Calculations on the reaction H2O(g) → O(surface) + H2(g) on initially bare Cu(100), after adsorbing 1.0 O per nm² (1.01 nm² cell) with rev-vdW-DF2//r²SCAN+rVV10 (remark: r2SCAN+rVV10 missed its lab check) yield a mean reaction energy (from zero up to this coverage) of 0.42 eV. With (RPA+rSE)@PBEsol//r²SCAN+rVV10, we obtain for the reaction O(surface) + 2 HF(g) → 2 F(surface) + H2O(g) on initially clean amorphous Al2O3 with 9.9 O atoms per nm² each replaced by 2 F (simulation cell with a 1.11 nm² cross-section parallel to the surface) (remark: not checked against measurements; a rebuilt layer, which a real surface needn't reach; one patch of a glass that a learned potential made; the slab may be too thin) a mean reaction energy (from zero up to this coverage) of -1.81 eV. Calculations on the reaction HCl(g) → HCl(surface, split or whole) on rearranged amorphous SiO2 with free OH groups after adsorption of 4.1 HCl/nm² (simulation cell with a 1.45 nm² cross-section parallel to the surface) with HSE06//r²SCAN+rVV10 (remark: not checked against measurements; a rebuilt layer, which a real surface needn't reach; its edge-sharing tetrahedra may be unusually reactive; one patch of a glass that a learned potential made) yield a mean reaction energy (from zero up to this coverage) of -0.74 eV and a mean reaction energy (from 2.8 per nm² up to this coverage) of -0.47 eV. Calculations on the reaction HF(g) → F(surface) + 1/2 H2(g) on bare Al(110) following fluorine adsorption, 4.4 × 10¹⁴ cm⁻² F added (simulation cell with a 0.90 nm² cross-section parallel to the surface) with RPBE//r²SCAN+rVV10 (remark: r2SCAN+rVV10 missed its lab check; a rebuilt layer, which a real surface needn't reach) yield a mean reaction energy (from zero up to this coverage) of -1.57 eV. With rev-vdW-DF2//r²SCAN+rVV10, we obtain for the reaction NH2(surface) + 1/2 F2(g) → F(surface) + 1/2 N2(g) + H2(g) on GaN(0001), with NH2 on three in four of the top Ga atoms and NH3 on the rest, after replacing 5.7 NH2 per nm² by F (1.05 nm² cell) (remark: not checked against measurements; the polar slab has an unscreened field) a mean reaction energy (from zero up to this coverage) of -2.84 eV. Calculations on the reaction H(surface) + 1/2 F2(g) → F(surface) + 1/2 H2(g) on Si(100)-(2×1):H (one H on each dimer atom) with 6.8 H per nm² replaced by F (simulation cell with a 1.18 nm² cross-section parallel to the surface) with r²SCAN+rVV10 (remark: this method missed its lab check on metals) yield a mean reaction energy (from zero up to this coverage) of -3.79 eV. With rev-vdW-DF2//r²SCAN+rVV10, we obtain for the reaction O(surface) + F2(g) → 2 F(surface) + 1/2 O2(g) on restructured bare (010)-oriented beta-Ga2O3 surface after exchanging 7.3 × 10¹⁴ O atoms/cm² for 2 F apiece (simulation cell with a 1.37 nm² cross-section parallel to the surface) (remark: not checked against measurements; a rebuilt layer, which a real surface needn't reach) a mean reaction energy (from zero up to this coverage) of -4.60 eV. Calculations on the reaction NH2(surface) + HCl(g) → Cl(surface) + NH3(g) on AlN(10-10), with one NH2 on each top Al and one H on each top N, after replacing 6.5 NH2 per nm² by Cl (simulation cell with a 0.93 nm² cross-section parallel to the surface) with r²SCAN+rVV10 (remark: not checked against measurements) yield a mean reaction energy (from zero up to this coverage) of -0.81 eV and a mean reaction energy (from 4.3 per nm² up to this coverage) of -0.46 eV. Calculations on the reaction O(surface) + F2(g) → 2 F(surface) + 1/2 O2(g) on initially clean w-ZnO(10-10) after exchanging 3.0 O per nm² for 2 F each (simulation cell with a 1.34 nm² cross-section parallel to the surface) with HSE06//r²SCAN+rVV10 (remark: not checked against measurements) yield a mean reaction energy (from zero up to this coverage) of -4.76 eV. With r²SCAN+rVV10, we obtain for the reaction OH(surface) + HF(g) → F(surface) + H2O(g) on hydroxylated monoclinic HfO2(-111), with 2.3 terminal OH and 2.3 bridging OH per nm², after replacing 0.8 OH per nm² by F (simulation cell with a 1.31 nm² cross-section parallel to the surface) (remark: not checked against measurements) a mean reaction energy (from zero up to this coverage) of -0.60 eV. Calculations on the reaction HCl(g) → HCl(surface, split or whole) on initially bare anatase TiO2(101), after adsorbing 2.6 HCl per nm² (1.16 nm² cell) with RPBE//r²SCAN+rVV10 (remark: not checked against measurements) yield a mean reaction energy (from zero up to this coverage) of -0.46 eV and a mean reaction energy (from 1.7 per nm² up to this coverage) of -0.48 eV. Calculations on the reaction H2O(g) → O(surface) + H2(g) on RuAl(110) slab, initially bare, with O surface coverage of 4.0 atoms per square nanometre (simulation cell with a 1.00 nm² cross-section parallel to the surface) with rev-vdW-DF2//r²SCAN+rVV10 (remark: r2SCAN+rVV10 missed its lab check; r2SCAN+rVV10's magnetism here may be an artefact; this coverage is unstable against its neighbours, or a lower structure was missed) yield a mean reaction energy (from zero up to this coverage) of -0.73 eV. With RPA@PBEsol//r²SCAN+rVV10, we obtain for the reaction HF(g) → HF(surface, split or whole) on initially bare Si0.5Ge0.5(100), with buckled dimers (p(2×2)), after adsorbing 4.9 HF per nm² (simulation cell with a 1.23 nm² cross-section parallel to the surface) (remark: r2SCAN+rVV10 missed its lab check on metals; a rebuilt layer, which a real surface needn't reach; one random arrangement of the alloy) a mean reaction energy (from zero up to this coverage) of -2.21 eV. Calculations on the reaction OH(surface) + HCl(g) → Cl(surface) + H2O(g) on hydroxylated bixbyite Y2O3(111) (3.1 bridging OH nm⁻²) after exchange of 3.1 OH nm⁻² for Cl (simulation cell with a 1.94 nm² cross-section parallel to the surface) with rev-vdW-DF2//r²SCAN+rVV10 (remark: not checked against measurements) yield a mean reaction energy (from zero up to this coverage) of -0.65 eV and a mean reaction energy (from 2.1 per nm² up to this coverage) of -0.30 eV. With RPBE//r²SCAN+rVV10, we obtain for the reaction N(surface) + 3/2 F2(g) → 3 F(surface) + 1/2 N2(g) on rearranged form of amorphous Si3N4 with F and NH, after replacing 0.9 N per nm² by 3 F each (simulation cell with a 1.16 nm² cross-section parallel to the surface) (remark: not checked against measurements; its edge-sharing tetrahedra may be unusually reactive; one patch of a glass that a learned potential made) a mean reaction energy (from zero up to this coverage) of -11.18 eV. Calculations on the reaction H(g) → H(surface) on bare W(110) following hydrogen adsorption, 1.2 × 10¹⁴ cm⁻² H added (simulation cell with a 0.85 nm² cross-section parallel to the surface) with rev-vdW-DF2//r²SCAN+rVV10 (remark: r2SCAN+rVV10 missed its lab check) yield a mean reaction energy (from zero up to this coverage) of -3.14 eV. With RPBE//r²SCAN+rVV10, we obtain for the reaction NH3(g) → N(surface) + 3/2 H2(g) on bare Mo(100) following nitrogen adsorption, 5.1 × 10¹⁴ cm⁻² N added (simulation cell with a 0.79 nm² cross-section parallel to the surface) (remark: r2SCAN+rVV10 missed its lab check; r2SCAN+rVV10's magnetism here may be an artefact) a mean reaction energy (from zero up to this coverage) of -1.33 eV. Calculations on the reaction HF(g) → HF(surface, split or whole) on hydroxylated rutile SnO2(110), with 4.7 terminal OH and 4.7 bridging OH per nm², after adsorbing 0.8 HF per nm² (simulation cell with a 1.29 nm² cross-section parallel to the surface) with r²SCAN+rVV10 (remark: not checked against measurements; sensitive to the slab's thickness) yield a mean reaction energy (from zero up to this coverage) of -0.94 eV. Calculations on the reaction OH(surface) + HBr(g) → Br(surface) + H2O(g) on rearranged form of amorphous InGaZnO4 with OH, after replacing 1.7 OH per nm² by Br (1.16 nm² cell) with RPA@PBEsol//r²SCAN+rVV10 (remark: not checked against measurements; one patch of a glass that a learned potential made) yield a mean reaction energy (from zero up to this coverage) of -0.91 eV. Calculations on the reaction 1/2 N2(g) → N(surface) on bare Ni(100) following nitrogen adsorption, 12.5 × 10¹⁴ cm⁻² N added (simulation cell with a 0.96 nm² cross-section parallel to the surface) with rev-vdW-DF2//r²SCAN+rVV10 (remark: r2SCAN+rVV10 missed its lab check; a lower structure may exist; a rebuilt layer, which a real surface needn't reach; its electronic state is in doubt; the slab may be too thin) yield a mean reaction energy (from zero up to this coverage) of -0.52 eV and a mean reaction energy (from 8.3 per nm² up to this coverage) of 0.25 eV. With rev-vdW-DF2//r²SCAN+rVV10, we obtain for the reaction 1/2 H2(g) → H(surface) on InP(110) slab, initially bare, with H surface coverage of 4.1 atoms per square nanometre (simulation cell with a 1.47 nm² cross-section parallel to the surface) (remark: r2SCAN+rVV10 missed its lab check on metals) a mean reaction energy (from zero up to this coverage) of -0.14 eV and a mean reaction energy (from 2.7 per nm² up to this coverage) of -0.20 eV. Calculations on the reaction 1/2 H2(g) → H(surface) on H-adsorbed bixbyite-phase In2O3(111) (surface density 4.5 H nm⁻², no preadsorbed species) (simulation cell with a 1.78 nm² cross-section parallel to the surface) with r²SCAN+rVV10 (remark: not checked against measurements; a rebuilt layer, which a real surface needn't reach; electrons probably enter the slab's conduction band, so it's sensitive to the cell and method) yield a mean reaction energy (from zero up to this coverage) of -0.39 eV and a mean reaction energy (from 2.3 per nm² up to this coverage) of -0.17 eV. With HSE06//r²SCAN+rVV10, we obtain for the reaction O(surface) + 2 HCl(g) → 2 Cl(surface) + H2O(g) on initially clean monoclinic ZrO2(-111) with 1.5 O per nm² each replaced by 2 Cl (simulation cell with a 1.33 nm² cross-section parallel to the surface) (remark: not checked against measurements) a mean reaction energy (from zero up to this coverage) of -1.96 eV and a mean reaction energy (from 0.8 per nm² up to this coverage) of -1.86 eV. With rev-vdW-DF2//r²SCAN+rVV10, we obtain for the reaction HBr(g) → Br(surface) + 1/2 H2(g) on Br-adsorbed Ge(100) (θ = 6.3 Br/nm², clean starting surface: p(2×2), buckled dimers) (simulation cell with a 1.28 nm² cross-section parallel to the surface) (remark: r2SCAN+rVV10 missed its lab check on metals) a mean reaction energy (from zero up to this coverage) of -1.27 eV. With HSE06//r²SCAN+rVV10, we obtain for the reaction HCl(g) → HCl(surface, split or whole) on 4H-SiC(0001), with one H on each top Si atom, after adsorbing 4.1 HCl per nm² (simulation cell with a 0.98 nm² cross-section parallel to the surface) (remark: r2SCAN+rVV10 missed its lab check on metals; a rebuilt layer, which a real surface needn't reach; on the hexagonally stacked one of this polytype's two terraces) a mean reaction energy (from zero up to this coverage) of -0.39 eV and a mean reaction energy (from 3.1 per nm² up to this coverage) of -0.67 eV. With r²SCAN+rVV10, we obtain for the reaction H2O(g) → O(surface) + H2(g) on diamond(100)(2×1) + 23.7 O/nm², adsorbed on the bare symmetric-dimer surface (simulation cell with a 1.01 nm² cross-section parallel to the surface) (remark: this method missed its lab check on metals; a rebuilt layer, which a real surface needn't reach; r2SCAN+rVV10's magnetism here may be an artefact) a mean reaction energy (from zero up to this coverage) of -0.08 eV. Calculations on the reaction 1/2 Cl2(g) → Cl(surface) on bare Ag(111) following chlorine adsorption, 6.9 × 10¹⁴ cm⁻² Cl added (simulation cell with a 0.86 nm² cross-section parallel to the surface) with RPBE//r²SCAN+rVV10 (remark: r2SCAN+rVV10 missed its lab check) yield a mean reaction energy (from zero up to this coverage) of -1.02 eV and a mean reaction energy (from 4.6 per nm² up to this coverage) of -0.57 eV. Calculations on the reaction OH(surface) + 1/2 Cl2(g) → Cl(surface) + 1/2 O2(g) + 1/2 H2(g) on hydroxylated MgO(111) (13.1 bridging OH/nm²) after OH → Cl exchange at 13.1 sites per nm² (simulation cell with a 0.92 nm² cross-section parallel to the surface) with RPBE//r²SCAN+rVV10 (remark: not checked against measurements; a rebuilt layer, which a real surface needn't reach) yield a mean reaction energy (from zero up to this coverage) of 1.60 eV. Calculations on the reaction H2O(g) → O(surface) + H2(g) on bare Ru(0001) following oxygen adsorption, 5.3 × 10¹⁴ cm⁻² O added (simulation cell with a 0.76 nm² cross-section parallel to the surface) with r²SCAN+rVV10 (remark: this method missed its lab check) yield a mean reaction energy (from zero up to this coverage) of -0.61 eV. Calculations on the reaction 1/2 F2(g) → F(surface) on initially bare CoSi2(111), ending in a Si-Co-Si trilayer, after adsorbing 16.4 F per nm² (simulation cell with a 1.10 nm² cross-section parallel to the surface) with r²SCAN+rVV10 (remark: not checked against measurements; a rebuilt layer, which a real surface needn't reach; r2SCAN+rVV10's magnetism here may be an artefact) yield a mean reaction energy (from zero up to this coverage) of -4.19 eV and a mean reaction energy (from 12.8 per nm² up to this coverage) of -3.87 eV. With rev-vdW-DF2//r²SCAN+rVV10, we obtain for the reaction HBr(g) → Br(surface) + 1/2 H2(g) on initially bare Pt(111), after adsorbing 15.0 Br per nm² (0.80 nm² cell) (remark: r2SCAN+rVV10 missed its lab check; a rebuilt layer, which a real surface needn't reach; r2SCAN+rVV10's magnetism here may be an artefact) a mean reaction energy (from zero up to this coverage) of -0.47 eV. With r²SCAN+rVV10, we obtain for the reaction S(surface) + 2 H2O(g) → 2 O(surface) + H2S(g) + H2(g) on 2D monolayer MoS2 with substituted S sites at an areal density of 2.9 nm⁻² (2 O per site) (simulation cell with a 1.40 nm² cross-section parallel to the surface) (remark: not checked against measurements; a rebuilt layer, which a real surface needn't reach; this coverage is unstable against its neighbours, or a lower structure was missed) a mean reaction energy (from zero up to this coverage) of 3.02 eV and a mean reaction energy (from 0.7 per nm² up to this coverage) of 3.01 eV.